PBEsol ΔSCF on r2SCAN+rVV10 geometries predicts that a surface Mg atom (bonded to 5 O, and to N of the adsorbate; 0.1 Å above the adsorbate-free surface's top heavy atom) beside intact adsorbed SiMe3(NMe2) on bare, unpassivated (100) MgO (surface concentration Γ = 0.71 nm⁻²) (remark: its lab check passed, but had no case like this) has an E_B(Mg 2p3/2) − E_B(substrate Mg 2p3/2) of 0.49 eV.

PBEsol ΔSCF on r2SCAN+rVV10 geometries predicts that a Mg atom (bonded to 6 C, and to 2 O of the surface) of intact adsorbed MgCp2 on Mo(110)-(2×1) with 0.5 ML of O in threefold hollow sites (surface concentration Γ = 0.89 nm⁻²) (remark: not checked against measurements; partly dissociated, with a bond stretched by over 18%) has a core-level Mg 2p3/2 binding-energy shift (relative to Mg bonded to 10 C in gaseous MgCp2, after adding the adsorbate-free surface's work function) of -0.87 eV.

r2SCAN ΔSCF on r2SCAN+rVV10 geometries gives a Mg atom (bonded to 6 C, and to 2 N of the surface) of intact adsorbed MgCp2 on Si3N4 (amorphous, 4.3 NH2 + 4.3 NH per nm²) (surface concentration Γ = 0.86 nm⁻²) (remark: not checked against measurements; one small patch, and a learned potential made the glass; the surface is metastable, as it has a lower form; partly dissociated, with a bond stretched by over 18%) a core-level Mg 2p3/2 binding-energy shift (relative to Mg bonded to 10 C in gaseous MgCp2) of -2.42 eV, an initial-state part of the Mg 2p3/2 shift (relative to Mg bonded to 10 C in gaseous MgCp2) of -1.35 eV and a final-state (screening) part of the Mg 2p3/2 shift (relative to Mg bonded to 10 C in gaseous MgCp2) of -1.07 eV.

PBEsol ΔSCF on r2SCAN+rVV10 geometries predicts that a Mg atom (bonded to 6 C, and to 2 O of the surface) of intact adsorbed MgCp2 on amorphous HfO2 with 6.7 OH groups/nm² (surface concentration Γ = 0.84 nm⁻²) (remark: not checked against measurements; one small patch, and a learned potential made the glass; partly dissociated, with a bond stretched by over 18%) has a core-level Mg 2p3/2 binding-energy shift (relative to Mg bonded to 10 C in gaseous MgCp2) of -2.07 eV.

HSE06 ΔSCF on r2SCAN+rVV10 geometries gives a Mg atom (in C5H5Mg; bonded to 5 C, and to O of the surface) of reacted MgCp2 (split into C5H5Mg (on O) and C5H5 (on Si)) on amorphous SiO2 after drying, with 1.4 free OH/nm² and exposed, strained Si centers (surface concentration Γ = 0.69 nm⁻²) (remark: not checked against measurements; one small patch, and a learned potential made the glass; the surface is metastable, as it has a lower form; other products may be lower) a core-level Mg 2p3/2 binding-energy shift (relative to Mg bonded to 10 C in gaseous MgCp2) of 0.52 eV.